crystal & symmetry & theory & result \\
\hline
Mg4AgIn7 & C2/m & r2SCAN & electron occupation of the 4d subshell per silver atom 9.8; Ag 4d-band center vs. EF (occupied states) -5.18 eV; electron occupation of the 5s subshell per indium atom 1.4; In 5s-band center vs. EF (occupied states) -5.20 eV; electron occupation of the 5p subshell per indium atom 2.4; In 5p-band center vs. EF (occupied states) -3.33 eV \\
Cs2LiNbTe4 & Fddd, #70 & r2SCAN+rVV10 & volume 41 Å3/atom \\